Relaxed structures from a DFT study of Al on Cd's site at the Cd core of the 30° Shockley partial in CdTe (F-43m)

They can include metastable forms and reference structures, such as a clean host or a free molecule. Learned potentials proposed many of the starting structures, and made any amorphous part.

The defect in the dipole's cell (AlCd287Te288), relaxed in r2SCAN:
576
Lattice="24.8616 -22.7179 1.0841 23.4425 22.7179 -1.3517 0 0 18.5481" pbc="T T T"
Cd 33.172 11.879 -0.664
Te 30.517 10.889 -0.552
Cd 17.086 11.75 -0.552
Te 19.812 7.055 -0.491
Te 27.885 7.087 -0.457
Cd 22.485 8 -0.451
Cd 30.534 8.067 -0.528
Te 22.477 10.846 -0.491
Cd 25.152 11.801 -0.49
Te 17.124 14.615 -0.549
Te 25.173 14.64 -0.464
Cd 19.814 15.554 -0.476
Cd 27.85 15.613 -0.506
Cd 27.959 4.256 -0.361
Te 19.878 18.41 -0.395
Te 27.897 18.446 -0.42
Cd 22.575 19.369 -0.372
Te 30.882 -0.507 -0.133
Cd 17.447 0.373 -0.056
Cd 25.518 0.468 -0.139
Cd 33.49 0.513 -0.118
Te 20.356 -4.254 0.126
Cd 31.102 -3.351 0.108
Cd 23.014 -3.311 0.059
Te 36.626 -4.207 0.207
Te 17.766 -8.044 0.342
Cd 36.601 -7.099 0.324
Cd 15.045 -3.248 0.344
Cd 12.42 -7.08 0.614
Cd 39.335 -3.385 0.603
Te 9.739 -8.03 0.731
Te 12.402 -4.286 0.689
Cd 7.136 -3.281 0.849
Te 39.61 -0.49 0.896
Te 47.584 -0.499 0.856
Cd 44.943 0.461 0.93
Te 7.232 -0.45 0.965
Cd 4.598 0.5 1.088
Te 4.866 3.332 1.329
Cd 7.593 4.251 1.338
Cd 39.934 4.397 1.325
Te 7.654 7.104 1.44
Te 39.945 7.187 1.412
Cd 37.231 0.73 1.563
Te 13.117 3.174 1.617
Te 37.259 3.495 1.633
Cd 10.373 7.975 1.553
Cd 34.527 8.141 1.636
Te 34.538 10.944 1.638
Cd 13.069 11.78 1.641
Te 15.762 7.03 1.735
Cd 15.776 4.163 1.784
Te 31.901 7.113 1.78
Cd 18.44 7.971 1.821
Te 18.444 10.829 1.773
Te 26.504 10.865 1.828
Cd 21.123 11.774 1.827
Cd 29.17 11.836 1.774
Te 21.154 14.625 1.844
Te 29.182 14.664 1.806
Te 21.268 3.3 1.935
Cd 31.953 4.293 1.853
Te 23.858 7.079 1.874
Cd 26.524 8.03 1.86
Cd 23.838 15.579 1.858
Te 23.895 18.423 1.941
Cd 26.581 19.4 1.907
Cd 13.593 0.305 1.986
Te 29.327 3.294 1.958
Cd 23.931 4.24 1.968
Te 26.877 -0.489 2.189
Te 34.869 -0.513 2.206
Cd 21.509 0.473 2.172
Cd 29.523 0.467 2.171
Te 18.873 -0.488 2.257
Cd 24.373 -18.447 2.435
Te 24.382 -4.253 2.382
Te 32.492 -4.272 2.441
Cd 27.051 -3.323 2.373
Te 21.669 -19.419 2.498
Te 24.469 -15.612 2.528
Cd 27.162 -14.659 2.5
Te 27.173 -11.817 2.521
Cd 29.864 -10.889 2.539
Te 21.785 -8.021 2.543
Te 29.848 -8.039 2.493
Cd 24.458 -7.084 2.484
Cd 35.183 -3.389 2.492
Cd 19.008 -3.309 2.451
Cd 19.192 -14.594 2.641
Te 35.245 -11.873 2.62
Cd 21.833 -10.844 2.572
Cd 32.538 -7.136 2.55
Te 16.372 -4.29 2.626
Te 19.152 -11.787 2.67
Te 37.945 -8.06 2.655
Cd 16.422 -7.097 2.669
Cd 13.784 -10.871 2.833
Cd 40.641 -7.162 2.848
Te 13.762 -8.061 2.906
Te 40.698 -4.289 2.921
Cd 43.414 -3.38 3.016
Cd 11.125 -3.282 3.036
Cd 8.411 -7.074 3.059
Te 8.44 -4.257 3.149
Te 43.595 -0.525 3.232
Cd 40.987 0.505 3.243
Te 11.188 -0.479 3.331
Cd 8.579 0.532 3.265
Te 3.263 -0.475 3.399
Cd 0.617 0.479 3.453
Te 41.183 3.318 3.605
Te 8.944 3.341 3.665
Cd 38.588 8.122 3.752
Cd 11.717 4.172 3.866
Te 11.7 7.04 3.896
Te 35.907 7.212 3.93
Cd 35.854 4.419 3.969
Cd 14.397 7.947 4.049
Te 14.406 10.823 3.974
Cd 33.182 11.877 3.97
Te 17.214 3.278 4.146
Cd 30.542 8.062 4.105
Te 22.479 10.851 4.15
Te 30.525 10.886 4.082
Cd 17.089 11.759 4.087
Cd 25.155 11.804 4.149
Te 17.123 14.623 4.086
Cd 27.852 15.615 4.132
Te 33.291 3.317 4.188
Cd 19.882 4.219 4.245
Te 19.818 7.067 4.153
Te 27.89 7.087 4.177
Cd 22.492 8.007 4.191
Te 25.174 14.643 4.174
Cd 19.816 15.55 4.166
Te 19.881 18.404 4.25
Te 27.897 18.447 4.215
Te 25.311 3.3 4.295
Cd 27.963 4.256 4.269
Cd 22.576 19.368 4.268
Te 14.905 -0.508 4.495
Te 22.873 -0.478 4.5
Te 30.875 -0.511 4.505
Cd 25.521 0.472 4.495
Cd 33.485 0.51 4.514
Cd 17.525 0.469 4.58
Te 25.688 -19.402 4.748
Cd 28.395 -18.446 4.731
Te 28.419 -4.264 4.702
Cd 31.098 -3.352 4.744
Cd 23.025 -3.307 4.697
Te 28.487 -15.602 4.815
Cd 31.192 -14.677 4.847
Cd 25.84 -10.868 4.841
Te 25.807 -8.031 4.805
Cd 28.487 -7.107 4.806
Te 20.37 -4.256 4.769
Te 36.62 -4.221 4.843
Cd 20.428 -18.426 4.85
Te 20.48 -15.602 4.938
Cd 23.165 -14.639 4.853
Te 23.157 -11.81 4.884
Te 31.211 -11.824 4.86
Cd 33.915 -10.927 4.94
Te 33.914 -8.056 4.876
Cd 20.436 -7.077 4.866
Cd 15.029 -3.284 4.944
Cd 17.805 -10.847 4.999
Te 17.773 -8.037 4.985
Cd 36.597 -7.109 4.96
Te 15.128 -11.79 5.152
Cd 12.427 -7.095 5.243
Cd 39.329 -3.398 5.244
Te 12.4 -4.291 5.345
Te 9.742 -8.03 5.367
Cd 7.139 -3.285 5.479
Te 39.592 -0.51 5.547
Te 47.584 -0.502 5.497
Te 7.245 -0.452 5.59
Cd 44.942 0.462 5.56
Cd 4.608 0.502 5.724
Cd 12.498 0.298 5.83
Te 4.865 3.334 5.963
Cd 7.601 4.243 5.995
Cd 39.964 4.368 5.971
Te 39.941 7.17 6.045
Te 7.657 7.098 6.086
Cd 37.228 0.748 6.203
Te 13.034 3.163 6.184
Cd 10.381 7.953 6.236
Te 37.262 3.507 6.262
Cd 34.536 8.135 6.259
Te 34.538 10.942 6.277
Cd 13.064 11.782 6.28
Cd 15.745 4.07 6.441
Te 15.739 6.967 6.375
Te 31.904 7.115 6.419
Te 18.435 10.81 6.408
Cd 29.176 11.83 6.408
Te 29.182 14.658 6.441
Cd 31.934 4.295 6.5
Te 23.865 7.079 6.512
Cd 18.407 7.945 6.46
Cd 26.532 8.028 6.496
Te 26.508 10.863 6.464
Cd 21.113 11.764 6.466
Te 21.151 14.618 6.486
Cd 23.834 15.577 6.496
Cd 26.583 19.399 6.544
Te 21.28 3.301 6.578
Te 29.313 3.291 6.6
Cd 23.944 4.241 6.608
Te 23.896 18.421 6.581
Te 26.87 -0.49 6.827
Te 34.869 -0.512 6.839
Cd 21.521 0.472 6.807
Cd 29.516 0.465 6.807
Te 18.885 -0.477 6.891
Te 24.381 -4.253 7.023
Cd 27.049 -3.324 7.011
Cd 24.394 -18.445 7.082
Cd 27.164 -14.655 7.135
Te 29.849 -8.038 7.13
Cd 24.457 -7.085 7.122
Te 32.491 -4.271 7.075
Cd 35.182 -3.386 7.125
Cd 18.994 -3.302 7.072
Te 21.703 -19.423 7.158
Te 24.474 -15.609 7.163
Te 27.177 -11.814 7.159
Cd 29.867 -10.887 7.174
Cd 21.83 -10.846 7.206
Te 21.784 -8.022 7.184
Cd 32.538 -7.134 7.182
Cd 19.181 -14.605 7.26
Te 35.245 -11.888 7.271
Te 19.152 -11.793 7.305
Te 37.944 -8.06 7.294
Cd 16.423 -7.074 7.3
Te 16.359 -4.272 7.259
Cd 13.775 -10.846 7.485
Cd 40.641 -7.162 7.487
Te 13.762 -8.04 7.553
Te 40.697 -4.291 7.563
Cd 8.41 -7.078 7.697
Cd 43.411 -3.376 7.652
Cd 11.09 -3.229 7.665
Te 8.427 -4.264 7.786
Te 43.587 -0.519 7.865
Cd 8.647 0.423 7.903
Cd 40.976 0.507 7.873
Te 3.265 -0.475 8.032
Cd 0.619 0.48 8.089
Te 11.234 -0.497 8.157
Te 8.928 3.277 8.309
Te 41.18 3.315 8.303
Cd 38.589 8.121 8.364
Cd 11.702 4.03 8.523
Te 11.708 6.945 8.549
Cd 35.85 4.421 8.576
Te 35.908 7.214 8.568
Te 14.401 10.811 8.607
Cd 33.182 11.875 8.605
Cd 14.379 7.935 8.672
Cd 30.543 8.061 8.741
Te 30.525 10.885 8.722
Cd 17.085 11.75 8.719
Te 17.124 14.615 8.72
Te 17.201 3.227 8.79
Te 33.289 3.318 8.828
Te 19.813 7.055 8.783
Te 27.891 7.086 8.818
Cd 22.486 8 8.823
Te 22.478 10.846 8.785
Cd 25.154 11.8 8.782
Te 25.175 14.64 8.809
Cd 19.812 15.558 8.804
Cd 27.852 15.612 8.765
Te 25.316 3.299 8.94
Cd 19.854 4.204 8.872
Cd 27.969 4.255 8.919
Te 19.874 18.415 8.892
Te 27.899 18.445 8.852
Cd 22.572 19.372 8.903
Te 14.865 -0.559 8.964
Te 22.871 -0.477 9.144
Te 30.87 -0.514 9.14
Cd 25.52 0.47 9.137
Cd 33.477 0.51 9.136
Cd 17.448 0.374 9.22
Te 28.419 -4.266 9.339
Cd 23.016 -3.307 9.334
Te 25.688 -19.403 9.403
Cd 28.395 -18.447 9.37
Te 25.808 -8.033 9.442
Cd 28.488 -7.109 9.443
Te 20.358 -4.247 9.401
Cd 31.097 -3.355 9.379
Cd 20.423 -18.429 9.483
Te 28.484 -15.603 9.452
Cd 31.184 -14.671 9.481
Cd 23.166 -14.641 9.485
Te 23.159 -11.812 9.519
Te 31.21 -11.818 9.497
Cd 25.841 -10.869 9.478
Te 33.913 -8.043 9.512
Cd 20.431 -7.068 9.502
Te 36.621 -4.215 9.478
Te 20.481 -15.604 9.562
Cd 33.909 -10.909 9.572
Cd 17.803 -10.842 9.624
Te 17.768 -8.03 9.618
Cd 36.6 -7.105 9.598
Cd 15.046 -3.248 9.621
Te 15.129 -11.791 9.792
Cd 12.425 -7.085 9.895
Cd 39.328 -3.387 9.882
Te 9.743 -8.033 10.005
Te 12.404 -4.29 9.966
Cd 7.138 -3.282 10.121
Te 47.575 -0.496 10.134
Te 7.233 -0.45 10.238
Te 39.599 -0.494 10.2
Cd 44.934 0.471 10.186
Cd 4.599 0.499 10.362
Te 4.868 3.332 10.598
Cd 7.595 4.25 10.61
Cd 39.925 4.384 10.622
Te 7.654 7.103 10.715
Te 39.946 7.178 10.673
Cd 37.214 0.724 10.836
Cd 10.373 7.974 10.828
Te 13.117 3.175 10.89
Te 37.247 3.489 10.885
Cd 34.529 8.143 10.883
Te 34.538 10.946 10.918
Cd 13.069 11.779 10.916
Te 15.762 7.031 11.008
Te 18.444 10.83 11.046
Cd 29.171 11.836 11.041
Cd 15.777 4.164 11.057
Te 23.859 7.078 11.148
Te 31.904 7.114 11.06
Cd 18.44 7.971 11.094
Cd 26.524 8.03 11.131
Te 26.505 10.865 11.1
Cd 21.123 11.776 11.1
Te 21.155 14.627 11.12
Te 29.183 14.663 11.078
Cd 23.839 15.58 11.13
Te 21.268 3.3 11.209
Te 29.332 3.295 11.246
Cd 23.932 4.239 11.242
Cd 31.959 4.293 11.153
Te 23.897 18.424 11.212
Cd 26.584 19.4 11.179
Cd 13.594 0.306 11.261
Cd 21.509 0.473 11.448
Cd 29.524 0.467 11.447
Te 18.873 -0.488 11.533
Te 26.877 -0.489 11.465
Te 34.852 -0.519 11.469
Cd 27.051 -3.323 11.647
Cd 24.37 -18.446 11.728
Te 24.382 -4.253 11.657
Te 32.485 -4.275 11.714
Cd 19.008 -3.309 11.727
Te 21.666 -19.414 11.821
Te 24.47 -15.61 11.8
Cd 27.164 -14.659 11.774
Te 27.173 -11.817 11.799
Cd 29.863 -10.89 11.814
Cd 21.832 -10.845 11.837
Te 21.784 -8.022 11.816
Te 29.846 -8.041 11.769
Cd 24.458 -7.085 11.757
Cd 32.535 -7.139 11.823
Cd 35.175 -3.392 11.756
Cd 19.19 -14.597 11.872
Te 35.245 -11.873 11.896
Te 19.151 -11.789 11.934
Te 37.945 -8.061 11.932
Cd 16.422 -7.096 11.947
Te 16.372 -4.29 11.904
Cd 13.787 -10.873 12.137
Cd 40.645 -7.172 12.12
Te 13.763 -8.062 12.195
Te 40.702 -4.298 12.191
Cd 8.412 -7.074 12.33
Cd 11.126 -3.282 12.309
Cd 43.404 -3.348 12.291
Te 8.442 -4.258 12.422
Te 43.562 -0.48 12.502
Cd 8.58 0.532 12.538
Te 11.189 -0.479 12.605
Cd 40.944 0.519 12.553
Te 3.263 -0.476 12.673
Cd 0.619 0.478 12.724
Te 8.947 3.341 12.937
Cd 38.584 8.079 12.989
Te 41.093 3.389 13.071
Cd 11.719 4.174 13.139
Cd 35.874 4.446 13.185
Te 11.701 7.041 13.17
Te 35.896 7.229 13.207
Te 14.408 10.824 13.249
Cd 33.173 11.882 13.239
Cd 14.399 7.948 13.323
Te 17.212 3.278 13.42
Te 19.817 7.067 13.426
Cd 30.534 8.068 13.372
Te 22.479 10.851 13.422
Te 30.518 10.891 13.356
Cd 17.092 11.758 13.361
Cd 25.154 11.804 13.42
Te 17.127 14.622 13.36
Te 25.175 14.643 13.446
Cd 19.815 15.565 13.437
Cd 27.852 15.614 13.403
Te 33.33 3.325 13.486
Cd 19.88 4.22 13.517
Cd 27.958 4.256 13.548
Te 27.885 7.087 13.451
Cd 22.491 8.007 13.463
Te 19.877 18.423 13.518
Te 27.899 18.447 13.487
Cd 22.58 19.366 13.54
Te 25.308 3.298 13.572
Te 14.905 -0.508 13.771
Te 22.873 -0.482 13.776
Te 30.882 -0.504 13.782
Cd 25.521 0.469 13.771
Cd 33.493 0.511 13.78
Cd 17.524 0.469 13.855
Te 25.707 -19.404 14.025
Cd 28.411 -18.443 14.005
Te 20.368 -4.264 14.045
Te 28.421 -4.261 13.977
Cd 23.022 -3.311 13.972
Cd 31.1 -3.348 14.019
Te 28.489 -15.6 14.09
Cd 31.194 -14.676 14.122
Cd 23.176 -14.635 14.122
Te 31.211 -11.823 14.135
Cd 25.836 -10.867 14.117
Te 25.806 -8.031 14.08
Cd 20.434 -7.086 14.14
Cd 28.486 -7.105 14.081
Te 36.605 -4.223 14.116
Cd 20.425 -18.403 14.161
Te 20.477 -15.59 14.191
Te 23.151 -11.809 14.158
Cd 33.914 -10.927 14.216
Te 33.91 -8.055 14.152
Cd 36.593 -7.113 14.234
Cd 15.028 -3.283 14.22
Cd 17.807 -10.861 14.262
Te 17.771 -8.052 14.261
Te 15.14 -11.834 14.448
Cd 12.423 -7.09 14.523
Cd 39.319 -3.452 14.513
Te 9.739 -8.026 14.643
Te 12.398 -4.287 14.623
Cd 7.14 -3.285 14.751
Te 39.579 -0.544 14.826
Te 47.583 -0.503 14.769
Cd 44.942 0.452 14.829
Te 7.247 -0.452 14.862
Cd 4.611 0.501 14.996
Cd 12.497 0.3 15.105
Te 4.876 3.333 15.237
Cd 7.609 4.245 15.269
Al 39.91 4.359 15.271
Te 39.93 6.998 15.314
Te 7.659 7.099 15.36
Cd 37.267 0.779 15.494
Te 13.034 3.165 15.458
Te 37.374 3.574 15.512
Cd 10.383 7.955 15.511
Cd 34.509 8.151 15.529
Te 15.739 6.967 15.649
Te 34.528 10.951 15.552
Cd 13.065 11.784 15.555
Cd 15.744 4.07 15.715
Te 31.889 7.121 15.693
Cd 18.408 7.946 15.734
Te 18.435 10.81 15.684
Te 26.503 10.865 15.738
Cd 21.113 11.766 15.738
Cd 29.169 11.834 15.681
Te 29.178 14.661 15.716
Cd 31.934 4.303 15.776
Te 23.862 7.079 15.785
Cd 26.527 8.031 15.77
Te 21.151 14.62 15.753
Cd 23.836 15.576 15.769
Cd 26.586 19.397 15.817
Te 21.275 3.299 15.852
Te 29.317 3.292 15.874
Cd 23.937 4.24 15.881
Te 23.898 18.42 15.853
Te 26.873 -0.492 16.102
Te 34.9 -0.467 16.115
Cd 21.519 0.47 16.081
Cd 29.519 0.465 16.084
Te 18.883 -0.481 16.164
Te 24.378 -4.262 16.297
Cd 18.992 -3.307 16.346
Cd 27.046 -3.328 16.286
Te 21.725 -19.43 16.427
Cd 24.419 -18.438 16.352
Te 24.474 -15.604 16.437
Cd 27.167 -14.651 16.409
Te 27.177 -11.81 16.433
Cd 29.868 -10.879 16.448
Te 29.855 -8.029 16.404
Cd 24.446 -7.097 16.396
Te 32.505 -4.251 16.35
Cd 35.197 -3.357 16.405
Cd 19.202 -14.651 16.529
Te 35.247 -11.886 16.545
Cd 21.805 -10.873 16.481
Te 21.773 -8.045 16.458
Cd 32.544 -7.117 16.456
Te 16.358 -4.279 16.533
Te 19.122 -11.841 16.579
Te 37.945 -8.058 16.569
Cd 16.422 -7.081 16.574
Cd 13.769 -10.852 16.755
Te 13.761 -8.049 16.826
Cd 40.645 -7.172 16.763
Te 40.701 -4.298 16.836
Cd 43.408 -3.363 16.924
Cd 11.086 -3.223 16.939
Cd 8.405 -7.075 16.972
Te 8.425 -4.261 17.061
Te 43.581 -0.499 17.143
Cd 40.968 0.502 17.113
Cd 8.645 0.425 17.178
Te 3.268 -0.477 17.303
Te 11.233 -0.492 17.432
Cd 0.623 0.479 17.359
Te 41.119 3.382 17.404
Te 8.928 3.278 17.586
Cd 38.58 8.085 17.667
Cd 11.702 4.03 17.798
Te 11.709 6.945 17.823
Te 35.891 7.228 17.834
Cd 35.876 4.449 17.908
Cd 14.38 7.935 17.946
Te 14.402 10.811 17.881
Te 17.2 3.227 18.065
Te 33.32 3.321 18.083
Cd 19.852 4.204 18.146
Te 14.864 -0.56 18.236
Te 25.309 3.297 18.21
Te 22.869 -0.481 18.417
Cd 28.409 -18.444 18.642
Te 28.423 -4.262 18.613
Te 25.704 -19.404 18.67
Cd 20.45 -18.404 18.722
Te 28.486 -15.6 18.726
Te 25.807 -8.031 18.716
Cd 28.488 -7.107 18.717
Cd 31.186 -14.668 18.755
Cd 23.174 -14.637 18.764
Te 23.152 -11.81 18.794
Te 31.211 -11.815 18.77
Cd 25.838 -10.868 18.752
Cd 33.911 -10.904 18.845
Te 33.914 -8.037 18.785
Cd 20.429 -7.076 18.775
Te 20.476 -15.593 18.855
Cd 17.806 -10.854 18.906
Te 15.136 -11.827 19.042
